Calculated properties

Formula; Space group; Theory; Result
La3TeO6Cl3; #176; r2SCAN; mean atomic volume 16.5 Å³/atom
D03 NdMg3; -; r2SCAN; "mean Bader atomic volume of neodymium 30.0 Å3; mean Bader atomic volume of magnesium 23.8 Å3"
CaAl7; Fm-3m; r2SCAN; mean atomic volume 17.9 Å³/atom
ZnMnP2O7; #2; HSE06; max abs(m) in Mn atomic spheres 4.12 Bohr magnetons
Ba2NiSn6; #164; r2SCAN; ρλ figure of merit along the worst transport axis 28.2 ×10⁻¹⁶ Ω m²
BaPdGe2; #63; r2SCAN; "mean Bader atomic volume of barium 25.9 Å3; mean Bader atomic volume of palladium 21.9 Å3; mean Bader atomic volume of germanium 23.2 Å3"
AgFeF4; #63; r2SCAN+U shifted to the HSE06 gap; "absorption threshold for vertical transitions at α = 1 μm⁻¹ 3.49 eV; computed absorption threshold measured from the band-gap energy 0.14 eV; absorption threshold for vertical transitions at α = 10 μm⁻¹ 3.59 eV; direct absorption coefficient at 589 nm 0.00 per μm; theoretical maximum power conversion efficiency of a 0.5 μm thick solar cell from direct absorption 1.3 %"
Nb6MoSn; #200; r2SCAN; "number of 5p electrons per tin atom in filled states 2.8; centroid of the occupied Sn 5p PDOS (EF = 0) -3.43 eV"
YAu2; #139; r2SCAN; computed bandgap 0.00 eV
KNdPdO3; #12; r2SCAN; "elastic stiffness constant C44 26.1 GPa; elastic stiffness constant C55 30.4 GPa; elastic stiffness constant C66 63.5 GPa; elastic stiffness constant C15 17.0 GPa; elastic stiffness constant C25 5.3 GPa; elastic stiffness constant C35 1.3 GPa"
ZrTaAg; #129; r2SCAN; "reflectance at 450 nm 56 %; reflectance at 550 nm 59 %; reflectance at 633 nm 53 %; reflectance at 650 nm 53 %"
Ca2Pd6Sn; #12; r2SCAN; density of states at the Fermi energy 0.28 per eV per atom